(101) surface of α-cristobalite SiO<sub>2</sub> with 4.9 NH<sub>2</sub> groups per nm², band of the Si-N stretch of NH2 bonded to Si (mixed with the motion of the slab's own bonds; one mode per cell) at the reacting site after the step N-H* + Hf(NEtMe)4 → N-Hf(NEtMe)3* + HNEtMe, 1.6 nm² per periodic cell; r2SCAN+rVV10 (remark: not checked against measurements; one of several forms of this termination; the product may have lower forms); infrared intensity (per cell, field normal to the surface) 4.0 km/mol
Si(001)-2×1 with all other surface sites capped by H, band of the Ge-H stretch of GeH bonded to Ge and two Si (one mode per cell) at the reacting site after the step SiH4(g) → SiH3* + H* (at the two atoms of one dimer (bare Ge and bare Ge)), 2.4 nm² per periodic cell; r2SCAN+rVV10 (remark: not checked against measurements; this method's intensities are noisy on Si and Ge, and weak ones by twofold or more; the product may have lower forms); infrared intensity (per cell, field normal to the surface) 23 km/mol